Computed values

Calculations on lead incorporated on the magnesium sublattice in gamma-magnesium orthogermanate (1-in-16 replacement) with DFT-r2SCAN yield a substitutional energy of 6.66 eV.
With DFT-PBEsol, we obtain for platinum incorporated on the palladium sublattice in tetragonal Sr₂Pd (I4/mmm, No. 139) (1-in-9 replacement) a substitutional energy of -0.53 eV.
With DFT-PBEsol, we obtain for Au substituting for Ir (site 1 of 2) in Ti6Ir7Al16 (Fm-3m) (1 in 7) a substitutional energy of 0.72 eV.
Calculations on Sb substituting for Ge (site 4 of 4) in Si5CGe4 (P1) (1 in 12) with DFT-r2SCAN yield a substitutional energy of 1.06 eV.
Calculations on arsenic incorporated on the sulfur sublattice (site 1 of 3) in hexagonal digallium trisulfide (1-in-18 replacement) with DFT-PBEsol (remark: doubtful) yield a substitutional energy of 1.84 eV.
With r2SCAN+SOC, we obtain for indium incorporated on the zinc sublattice in monoclinic BaSr₂Zn (C2/m, No. 12) (1-in-8 replacement) (remark: doubtful: it includes the strain energy of another functional's geometry) a substitutional energy of -0.81 eV.
With SevenNet-0 (machine-learned potential), we obtain for Cd substituting for Si in β-Sr2SiO4 (P21/c) (1 in 4) a substitutional energy of 10.09 eV.
Calculations on Hf substituting for Ca in BaCaZnIn (F-43m) (1 in 8) with DFT-r2SCAN (remark: doubtful) yield a substitutional energy of 1.40 eV.
Calculations on Sb substituting for Nb (3-fold site) in LiBa5Nb4O15 (R-3m) (1 in 4) with DFT-HSE06 (remark: doubtful: it includes the strain energy of another functional's geometry) yield a substitutional energy of 5.38 eV.
Calculations on tantalum incorporated on the manganese sublattice in tetragonal PtMn (P4/mmm, No. 123) (1-in-16 replacement) with DFT-HSE06 (remark: doubtful: it includes the strain energy of another functional's geometry) yield a substitutional energy of 0.08 eV.
Calculations on bromine incorporated on the chlorine sublattice in cubic Fr₂AgInCl₆ (Fm3̄m, No. 225) (1-in-24 replacement) with DFT-HSE06 yield a substitutional energy of 0.34 eV.
Calculations on selenium incorporated on the tellurium sublattice in trigonal Sr₂TeI₂ (P3̄m1, No. 164) (1-in-7 replacement) with PET-OMat-S+D3(BJ) (machine-learned potential) yield a substitutional energy of -0.57 eV.
With r2SCAN+SOC, we obtain for strontium incorporated on the lanthanum sublattice in tetragonal LaYIn₆ (P4/mmm, No. 123) (1-in-4 replacement) a substitutional energy of 0.89 eV.
Calculations on lead incorporated on the indium sublattice (next to 1 In and 3 S) in monoclinic ordered In₀.₇₅Ga₀.₂₅Se₀.₂₅S₀.₇₅ (Pm, No. 6) (1-in-12 replacement) with PET-OMat-S (machine-learned potential) yield a substitutional energy of 1.12 eV.
With PET-MAD-S 1.6 (machine-learned potential), we obtain for Zr substituting for V in VSiSb (P4/nmm) (1 in 8) a substitutional energy of -0.56 eV.
Calculations on nitrogen incorporated on the carbon sublattice (site 1 of 8) in monoclinic NbSi₃C₄ (Pm, No. 6) (1-in-16 replacement) with PET-OMat-S (machine-learned potential) yield a substitutional energy of -1.83 eV.